{"formula": "RhCl(CO)₂(ads) on H-precovered Rh(111) with an H areal density of 11.9 × 10^14 cm⁻²", "case": "1.01 nm² cell", "xc": "rev-vdW-DF2", "shortest adsorbate-surface Rh-Rh bond length [Å]": 2.62, "nearest surface Rh distance from adsorbate C [Å]": 2.01, "nearest surface Rh distance from adsorbate Cl [Å]": 2.43, "maximum Rh–C bond distance in the adsorbate [Å]": 2.00, "maximum C–O bond distance in the adsorbate [Å]": 1.18, "Rh-Cl bond length of the adsorbed species [Å]": 2.36}